amorphous (SiO₂)₀.₆₆₇(K₂O)₀.₂(B₂O₃)₀.₀₆₇(P₂O₅)₀.₀₆₇ by r2SCAN with HSE06's shift (remark: a learned potential made the glass) → calculated band gap energy by the Tauc method 6.73 eV, n(633 nm) 1.474